Calculated properties

| Formula | Symmetry | System | Functional | Remark | Result |
|---|---|---|---|---|---|
| Sr2AuGe3 | Fmmm | - | optB88-vdW | - | near-Fermi-level density of states (DOS, window half-width ≈ 0.4 eV) 0.265 states/eV per atom |
| intermetallic SrPtCuGa<sub>2</sub> | P4/nmm, #129 | zinc substituting for gallium (ZnGa) (5-fold site), 6.25% Zn-doped | TM | - | near-Fermi-level density of states (DOS, window half-width ≈ 0.4 eV) 0.470 states/eV per atom |
| intermetallic CaPt<sub>3</sub>Al<sub>2</sub> | P6/mmm, #191 | - | HSE06 | doubtful | near-Fermi-level density of states (DOS, window half-width ≈ 0.4 eV) 0.208 states/eV per atom |
| intermetallic Y<sub>3</sub>Zn<sub>9</sub>Al<sub>2</sub> | C2/m, #12 | lead substituting for aluminum (PbAl), site fraction 1/4 | LDA | - | near-Fermi-level density of states (DOS, window half-width ≈ 0.4 eV) 0.458 states/eV per atom |
| titanium germanide Ti<sub>5</sub>Ge | C2/m, #12 | tantalum substituting for titanium (TaTi) (site 1 of 3), site fraction 1/30 | r2SCAN-L | - | near-Fermi-level density of states (DOS, window half-width ≈ 0.4 eV) 1.224 states/eV per atom |
| niobium vanadium fluoride NbVF<sub>6</sub> | Fm-3m, #225 | - | optB86b-vdW | not the ground state | near-Fermi-level density of states (DOS, window half-width ≈ 0.4 eV) 0.647 states/eV per atom; spin polarization P close to the Fermi level -49.70 %; maximum site-projected spin moment 2.424 μ_B |
| LaPtSi2 | Cmcm | - | SG4 | - | near-Fermi-level density of states (DOS, window half-width ≈ 0.4 eV) 0.373 states/eV per atom |
| indium monoantimonide-IV | Cmcm, #63 | cobalt substituting for indium (CoIn) (site 1 of 2), site fraction 1/12 | GGA-PBEsol | - | near-Fermi-level density of states (DOS, window half-width ≈ 0.4 eV) 0.466 states/eV per atom |
| Ti2VAu | P4/mmm | Cd substituting for Au, 1 in 8 | r²SCAN | - | near-Fermi-level density of states (DOS, window half-width ≈ 0.4 eV) 1.124 states/eV per atom |
| ruthenium monosulfide | - | neutral sulfur vacancy (VS) in a sheet, 36 atoms per supercell | GGA-PBEsol | - | near-Fermi-level density of states (DOS, window half-width ≈ 0.4 eV) 0.512 states/eV per atom |
| Ir2CoAl4 | R-3m | - | GGA-PBEsol | - | near-Fermi-level density of states (DOS, window half-width ≈ 0.4 eV) 0.541 states/eV per atom |
| intermetallic MgPd<sub>2</sub>In | P4/mmm, #123 | - | HSE12s | - | near-Fermi-level density of states (DOS, window half-width ≈ 0.4 eV) 0.266 states/eV per atom |
| intermetallic Pt<sub>3</sub>In | C2/m, #12 | neutral hydrogen in an interstitial position (H<sub>i</sub>), 32 atoms per supercell | HSE06 | - | near-Fermi-level density of states (DOS, window half-width ≈ 0.4 eV) 0.399 states/eV per atom |
| tripotassium nitride | P6<sub>3</sub>/mcm, #193 | - | GGA-PBEsol | - | near-Fermi-level density of states (DOS, window half-width ≈ 0.4 eV) 0.835 states/eV per atom |
| PtZrS<sub>3</sub>Te | P3m1, #156 | vanadium substituting for platinum, site fraction 1/4 | rVV10 | doubtful: the moment doesn't fit the electron count, so bands are partly filled on this k-mesh | near-Fermi-level density of states (DOS, window half-width ≈ 0.4 eV) 0.341 states/eV per atom; spin polarization P close to the Fermi level 21.00 %; total spin moment per cell 0.777 μ_B; maximum site-projected spin moment 0.717 μ_B |
| Mo3Ru | Pm-3n | - | MGGAC | - | near-Fermi-level density of states (DOS, window half-width ≈ 0.4 eV) 1.061 states/eV per atom |
| intermetallic Ti<sub>5</sub>MnIr<sub>6</sub> | Immm, #71 | palladium substituting for iridium (PdIr) (13-fold site), site fraction 1/12 | HSE06 | - | near-Fermi-level density of states (DOS, window half-width ≈ 0.4 eV) 0.350 states/eV per atom; spin polarization P close to the Fermi level 2.00 %; total spin moment per cell 7.27 μ_B; maximum site-projected spin moment 4.299 μ_B |
| hafnium nitride Hf<sub>3</sub>N | R-3c, #167 | - | HSE06 | - | near-Fermi-level density of states (DOS, window half-width ≈ 0.4 eV) 0.478 states/eV per atom |
| intermetallic Ru<sub>2</sub>InSn | P4/mmm, #123 | neutral ruthenium-on-indium antisite (RuIn), 32 atoms per supercell | r²SCAN | - | near-Fermi-level density of states (DOS, window half-width ≈ 0.4 eV) 0.565 states/eV per atom |
| calcium copper nitride Ca<sub>2</sub>CuN<sub>2</sub> | I4/mmm, #139 | neutral calcium vacancy (VCa), 25 atoms per supercell | LDA | - | near-Fermi-level density of states (DOS, window half-width ≈ 0.4 eV) 0.666 states/eV per atom |
| TaMnRuGa | F-43m | - | r²SCAN | - | near-Fermi-level density of states (DOS, window half-width ≈ 0.4 eV) 0.672 states/eV per atom; spin polarization P close to the Fermi level -90.16 %; maximum site-projected spin moment 1.322 μ_B |
| BaMg4Pd | Pmma | neutral Ba vacancy, 24-atom cell | GGA-PBEsol | - | near-Fermi-level density of states (DOS, window half-width ≈ 0.4 eV) 0.576 states/eV per atom |
| Nb<sub>4</sub>SiC<sub>2</sub>P | P-6m2, #187 | tin substituting for silicon (SnSi), site fraction 1/4 | r²SCAN | - | near-Fermi-level density of states (DOS, window half-width ≈ 0.4 eV) 0.367 states/eV per atom |
| Fe6GaGe | P4/mmm | Pb substituting for Ge, 1 in 4 | optB88-vdW | - | near-Fermi-level density of states (DOS, window half-width ≈ 0.4 eV) 0.702 states/eV per atom; spin polarization P close to the Fermi level -50.71 %; total spin moment per cell 53.52 μ_B; maximum site-projected spin moment 2.304 μ_B |
| intermetallic Mg<sub>2</sub>Ni<sub>3</sub>In | P6<sub>3</sub>/mmc, #194 | neutral indium vacancy (VIn), 36 atoms per supercell | r2SCAN+rVV10 | - | near-Fermi-level density of states (DOS, window half-width ≈ 0.4 eV) 0.756 states/eV per atom |
| Al<sub>3</sub>GaN<sub>2</sub>As<sub>2</sub> | Pm, #6 | - | r2SCAN+D3(BJ) | - | near-Fermi-level density of states (DOS, window half-width ≈ 0.4 eV) 0.029 states/eV per atom |
| Zr3InC | Pm-3m | - | OFR2 | - | near-Fermi-level density of states (DOS, window half-width ≈ 0.4 eV) 0.544 states/eV per atom |
| scandium palladium silicide Sc<sub>5</sub>Pd<sub>4</sub>Si<sub>6</sub> | Immm, #71 | silver substituting for palladium (AgPd), 25% Ag-doped | HSE06 | doubtful: the average over energy may be far from the value at the Fermi level itself, and can even change the other way | near-Fermi-level density of states (DOS, window half-width ≈ 0.4 eV) 0.243 states/eV per atom |
| Y<sub>8</sub>GeP<sub>3</sub>S<sub>4</sub> | R-3m, #166 | neutral sulfur vacancy (VS) (site 1 of 2), 32 atoms per supercell | TM | - | near-Fermi-level density of states (DOS, window half-width ≈ 0.4 eV) 0.298 states/eV per atom |
| intermetallic Au<sub>2</sub>SnBi<sub>2</sub> | P-1, #2 | mercury substituting for gold (HgAu) (7-fold site), site fraction 1/12 | r²SCAN | - | near-Fermi-level density of states (DOS, window half-width ≈ 0.4 eV) 0.435 states/eV per atom |
| lanthanum cobalt germanide La<sub>3</sub>Co<sub>2</sub>Ge<sub>4</sub> | C2/m, #12 | - | GGA-PBEsol | - | near-Fermi-level density of states (DOS, window half-width ≈ 0.4 eV) 0.665 states/eV per atom |
| intermetallic W<sub>4</sub>Rh<sub>5</sub>Zn | P4/mmm, #123 | - | GGA-PBEsol | - | near-Fermi-level density of states (DOS, window half-width ≈ 0.4 eV) 0.517 states/eV per atom |